Calculated properties

Task: estimate the RPA, on RPBE's structures result for the (1 1 0) Co₂FeSi surface in Fm-3m, cubic (sites: 1).
Answer: fluorine adsorption energy in the random phase approximation -0.21 eV